MnAl2Te4 in Fd-3m
functional: r2SCAN+rVV10
calculated energy band gap: 0.5 eV

Mg3ZrAg4 in P4/mmm
functional: r²SCAN
calculated energy band gap: 0.0 eV

SrBi2FeO6 in R3, no. 146
functional: HSE
calculated energy band gap: 0.5 eV

Na3V(BO3)(PO4) in P21/m, no. 11
functional: HSE
calculated energy band gap: 3.2 eV